DFT results

| compound | system | functional | remark | result |
|---|---|---|---|---|
| reaction 2 Al(CH3CH(CH2)CH3)3(g) + 1/2 [RhCl(PF3)2]2(g) → RhAl(s) + Al(CH3CH(CH2)CH3)2Cl(g) + 4 CH3C(CH2)CH3(g) + 2 PF3(g) + 2 H2(g) | - | r²SCAN+rVV10//rev-vdW-DF2 | this method missed its lab check, putting depositions too far uphill | ΔE_el for the reaction 1.20 eV; reaction free energy ΔG(T = 200 °C, p_i = 1 bar for each gas) -4.23 eV; reaction free energy ΔG(T = 300 °C, p_i = 1 bar for each gas) -5.21 eV; reaction free energy ΔG(T = 400 °C, p_i = 1 bar for each gas) -6.18 eV |
| the gas-phase dissociative ionization e⁻ + AlCl3(py) → AlCl3 + pyridine⁺ + 2 e⁻ | py: pyridine | B2GP-PLYP-D3(BJ)//ωB97X-D3(BJ) | not checked against measurements | thermodynamic threshold energy at 0 K 10.93 eV |
| bare Ir(111) | Cl atom (in Cl4Ta; bonded to Ta, and to Ir of the surface; one of 3 alike) of the adsorbed product of the step TaCl5 → TaCl4* + Cl*, coverage 0.98 per nm² | r²SCAN on r²SCAN+rVV10 geometries | the product may have lower forms | atoms-in-molecules (AIM) charge on Cl in the ground state -0.50 e; Bader charge on Cl in the core-hole state, including the charge of the hole 0.00 e; extra electrons in the adsorbate's Bader volumes with the core hole relative to the ground state (overestimate of charge transfer) 0.69; initial-state ΔBE(Cl 2p3/2) range across like atoms (max − min) 0.14 eV |
| pair of neutral Ne and La atoms in vacuum | lowest state found, impact parameter b = 0, vs. E_cm | scalar-relativistic LDA | not checked against measurements | r_min at 1000 eV 0.507 Å; r_min at 3000 eV 0.3396 Å |
| bare Ru(0001) | reaction Ru(dmbd)(CO)3 → Ru(dmbd)(CO)3* (between the inhibitors; Ru(dmbd)(CO)3 = tricarbonyl(2,3-dimethylbutadiene)ruthenium) at a full inhibitor layer of aniline (bound by aniline → C6H6N* + ½ H2; 1.9 per nm²), 1.57 nm² cell | r²SCAN+rVV10 | not checked against measurements; the top may be a constrained point on the way into the layer | transition-state level, with the zero of energy at the separated reactants -0.55 eV; barrier height measured from the adsorbed state 0.34 eV |
| bare tungsten(110) | reaction Ta(NMe2)5 → Ta(NMe2)4* + NMe2* (Ta(NMe2)5 = pentakis(dimethylamido)tantalum), 1.13 nm² supercell, gas pressure 10 Pa | transition-state theory on optB88-vdW//r²SCAN+rVV10 | r2SCAN+rVV10 missed its lab check on sticking probabilities; the adsorbed molecule has a nearly broken bond | base-10 logarithm of the per-site net rate in s⁻¹ at 150 °C, assuming no competing reactions 4.1; base-10 logarithm of the per-site net rate in s⁻¹ at 250 °C, assuming no competing reactions 4.1; base-10 logarithm of the per-site net rate in s⁻¹ at 350 °C, assuming no competing reactions 4.0; base-10 logarithm of the per-site net rate in s⁻¹ at 450 °C, assuming no competing reactions 4.0 |
| surface reaction CH3CH(CH2)NCHCNC(CH2)CH3(a) → CH3C(CH2)NCCHN(a) + CH3CHCH2(a) over Ni-terminated Ni2Si(100) (δ phase, axes b < a < c) | - | rev-vdW-DF2 | - | d(N–C) at the transition state for the bond being cleaved 2.20 Å; TS imaginary mode frequency with a frozen slab (absolute value) 369 cm⁻¹; total net Bader charge of the adsorbed species in the TS geometry -1.73 e; ZPE(TS) − ZPE(reactant state) -0.09 eV |
| reaction TaCl* + H* → Ta* + HCl* on N-terminated ε-TaN(10-11) | - | r²SCAN+rVV10//rev-vdW-DF2 | the same calculation in rev-vdW-DF2 missed its lab check; freeing the products takes more than this barrier; only an estimate, as no saddle converged; a reactant or product has no intact minimum | activation energy E_a (reference: reactants adsorbed separately) 3.91 eV |
| a-In–Ga–Zn–O with cation ratio In:Ga:Zn = 1:3:2 | In atom (bonded to 6 O at 2.14 to 2.26 Å), quenched structure 2, no defects | r2SCAN | such values missed their lab check, which had only other elements; a learned potential made the glass | ¹¹⁵In NMR quadrupolar coupling parameter C_Q 117 MHz; electric field gradient asymmetry parameter 0.22 |
| gaseous Cu(OH) | name: hydroxocopper | CCSD(T)//ωB97X-D3(BJ) | not checked against measurements | VIE 9.44 eV; IP_ad 9.39 eV; vertical electron affinity EA_v 0.94 eV; adiabatic electron affinity (EA_a) 0.94 eV; VDE of the anion 1.05 eV |
| a 6-atom Pt cluster on bare wurtzite ZnO(10-10) | lowest flat-lying form | r²SCAN+rVV10 | - | shortest Pt-Pt bond length in the cluster 2.48 Å; minimum distance to surface O atoms 1.92 Å; total Bader charge of the cluster -0.22 e; net Hirshfeld spin moment of the cluster 0.0 μ_B; E_adh (vs. isolated cluster at its as-adsorbed geometry, positive if bound) 8.18 eV |
| InGaZnO4 in the amorphous state | O atom (bonded to 3 In and 1 Zn; 2.76 Å from the defect) at an O vacancy (charge +2; the missing O was bonded to 1 In and 2 Zn; nearest metals In at 2.2 Å, Zn at 2.4 Å, Zn at 2.5 Å, Ga at 2.7 Å and Ga at 2.8 Å) | HSE06 on r²SCAN geometries | such values missed their lab check; a learned potential made the glass | C_Q(¹⁷O) 3.51 MHz |